Simulation summary

Within r²SCAN, Mg3NF3 (Pm-3m) is found to have a Poisson's ratio νH in the Hill approximation of 0.194, a polycrystalline P-wave velocity of 8.769 km/s, a transverse wave speed cT in a polycrystalline solid of 5.402 km/s and a Debye temperature from elastic constants of 809.6 K.
CuAgGeS2Te (P1) was studied in SG4, where its volume per atom equals 22.1 Å3/atom.
SnGeSiO6 (P312) (under biaxial strain of -1.5% in the (0001) plane) was studied in PBEsol, where its softest optical mode frequency at q = 0 (negative if unstable) equals 204.5 cm-1, its average high-frequency dielectric constant equals 4.166, its zero-frequency electronic refractive index (directional average) equals 2.041 and its extraordinary minus ordinary refractive index equals -0.016.
V2WSi6 (C222) was studied in HSE06, where its volume per atom equals 12.7 Å3/atom.
Within TASK, LiAgPb2I6 (R3) (remark: doubtful) is found to have a direction-averaged hole mass mh (harmonic mean) of 2.079 mₑ.
GaAlAsBi (P3m1) was studied in PET-OMAD-S (machine-learned potential), where its softest optical mode frequency at q = 0 (negative if unstable) equals 36.58 cm-1.
Within r²SCAN, LiCu2SbS4 (I-42m) is found to have an electron band mass of 0.15 mₑ.
Within HSE06, chalcopyrite CuInSe2 (I-42d) is found to have a calculated lowest direct band-gap energy E_dir of 0.765 eV. In experiments on CuInSe2 (I-42d), the band gap is 0.99 eV (chalcopyrite).